Computed values

Formula  System  Method  Remark  Result
molybdenum-doped P6₃mc ZnO with 2.08% substitution on the zinc sublattice (8.8×10²⁰ dopant atoms/cm³)  periodic charge-neutral doping, pristine r2SCAN lattice constants, SOC not included  TASK on r²SCAN geometries  the same calculation in HSE06 missed its lab check  calculated change in the band gap (undoped host with as many electrons in jellium) -0.093 eV; rise of the absorption edge (undoped host with as many electrons in jellium) 1.509 eV; optical effective mass (undoped host with as many electrons in jellium) 0.503 m_e; unscreened plasma energy (undoped host with as many electrons in jellium) 2.20 eV
R3m InGaZnO4 with 11.1% of the Zn atoms replaced by Zr (1.4×10²¹ cm⁻³)  Ga and Zn ordered into separate layers, periodic impurities in the neutral charge state, lattice vectors from r2SCAN before doping, SOC off  DFT-r2SCAN  the same calculation in HSE06 missed its lab check  calculated change in the band gap (undoped host with as many electrons in jellium) -0.001 eV; rise of the absorption edge (undoped host with as many electrons in jellium) 1.893 eV; optical effective mass (undoped host with as many electrons in jellium) 0.633 m_e; unscreened plasma energy (undoped host with as many electrons in jellium) 2.44 eV
As-doped Si3Ge (P-4m2, 1.5×10²¹ cm⁻³, 12.5% of Ge sites substituted)  periodically doped ordered alloy, neutral impurities, r2SCAN cell parameters from before doping, excluding SOC  DFT-r2SCAN  the same calculation in HSE06 missed its lab check  calculated change in the band gap (undoped host with as many electrons in jellium) -0.006 eV
bulk SiGe (F-43m) in which P substitutes for 6.25% of the Si (N_P = 1.5×10²¹ cm⁻³)  periodically doped ordered alloy, neutral impurities, r2SCAN cell parameters from before doping, excluding SOC  TASK on r²SCAN geometries  the same calculation in HSE06 missed its lab check  calculated change in the band gap (undoped host with as many electrons in jellium) -0.048 eV
bulk InAs (F-43m) in which Sn substitutes for 6.25% of the In (N_Sn = 1.1×10²¹ cm⁻³)  periodically repeated neutral impurity, at the pure host's r2SCAN+rVV10 lattice constants, SOC not included  HSE06 on r²SCAN geometries  this method missed its lab check  calculated change in the band gap (undoped host with as many electrons in jellium) -0.055 eV
InP (F-43m) with C on 6.25% of the P sites (1.2×10²¹ cm⁻³)  periodic array of neutral dopants, at the undoped r2SCAN+rVV10 lattice, no spin-orbit coupling  DFT-r2SCAN  the same calculation in HSE06 missed its lab check  calculated change in the band gap (undoped host with as many holes in jellium) 0.024 eV; rise of the absorption edge (undoped host with as many holes in jellium) 0.541 eV; optical effective mass (undoped host with as many holes in jellium) 0.547 m_e; unscreened plasma energy (undoped host with as many holes in jellium) 1.76 eV
2H-phase WSe2 (P63/mmc) with 2.08% As-for-Se substitution (dopant concentration 6.7×10²⁰ cm⁻³)  non-SOC calculation, bulk layered phase, ordered array of charge-neutral dopants, undoped lattice constants from r2SCAN+rVV10  r²SCAN on r²SCAN+rVV10 geometries  the same calculation in HSE06 missed its lab check  calculated change in the band gap (undoped host with as many holes in jellium) 0.008 eV
F-43m InAs host with beryllium incorporated at 1.56% of the indium lattice positions (2.8×10²⁰ cm⁻³)  periodically repeated neutral impurity, at the pure host's r2SCAN+rVV10 lattice constants, SOC not included  LAK on r²SCAN geometries  the same calculation in HSE06 missed its lab check  calculated change in the band gap (undoped host with as many holes in jellium) 0.002 eV; rise of the absorption edge (undoped host with as many holes in jellium) 0.242 eV; optical effective mass (undoped host with as many holes in jellium) 0.484 m_e; unscreened plasma energy (undoped host with as many holes in jellium) 0.890 eV
β-Ga2O3 (space group C2/m) doped with 3.2×10²¹ cm⁻³ Hf (8.33% substitution on the Ga sublattice)  ordered array of neutral impurities, 6 nearest-neighbor O, pure host's r2SCAN lattice, spin-orbit coupling neglected  LAK on r²SCAN geometries  the same calculation in HSE06 missed its lab check  calculated change in the band gap (undoped host with as many electrons in jellium) -0.023 eV; rise of the absorption edge (undoped host with as many electrons in jellium) 1.880 eV; optical effective mass (undoped host with as many electrons in jellium) 0.585 m_e; unscreened plasma energy (undoped host with as many electrons in jellium) 2.73 eV
F-43m GaAs host with silicon incorporated at 3.7% of the arsenic lattice positions (8.1×10²⁰ cm⁻³)  periodic charge-neutral doping, pristine r2SCAN lattice constants, SOC not included  LAK on r²SCAN geometries  the same calculation in HSE06 missed its lab check  calculated change in the band gap (undoped host with as many holes in jellium) 0.000 eV; rise of the absorption edge (undoped host with as many holes in jellium) 0.453 eV; optical effective mass (undoped host with as many holes in jellium) 0.433 m_e; unscreened plasma energy (undoped host with as many holes in jellium) 1.61 eV
Sb-doped Si3Ge (P-4m2, 1.5×10²¹ cm⁻³, 4.17% of Si sites substituted)  ordered alloy, periodic array of neutral dopants, site beside 2 Si and 2 Ge, at the undoped r2SCAN lattice, site symmetry mm2, no spin-orbit coupling  TASK on r²SCAN geometries  the same calculation in HSE06 missed its lab check; another form is close in energy, and other methods may prefer it  calculated change in the band gap (undoped host with as many electrons in jellium) -0.044 eV
heavily doped Si (Fd-3m) with B substituting for 0.781% of the host atoms (3.9×10²⁰ cm⁻³)  periodic charge-neutral doping, pristine r2SCAN lattice constants, SOC not included  HSE06 on r²SCAN geometries  this method missed its lab check  calculated change in the band gap (undoped host with as many holes in jellium) -0.006 eV; optical effective mass (undoped host with as many holes in jellium) 0.348 m_e; unscreened plasma energy (undoped host with as many holes in jellium) 1.24 eV